Crystal	Case	Functional	Result
gaseous WF6(PMe3)⁺	doublet, in loosely held pieces, cation of: hexafluoro(trimethylphosphine)tungsten	ωB97X-D3(BJ)	shortest W-F distance 1.806 Å; W-P distance 4.546 Å
gaseous WF3Cl3⁺	doublet, cation of: trichlorotrifluorotungsten	ωB97X-D3(BJ)	shortest W-F distance (center to ligand) 1.802 Å; longest W-F distance (center to ligand) 1.815 Å; shortest W-Cl distance (center to ligand) 2.175 Å; longest W-Cl distance (center to ligand) 2.418 Å; smallest Cl-W-Cl angle 65 degrees; largest Cl-W-Cl angle 161 degrees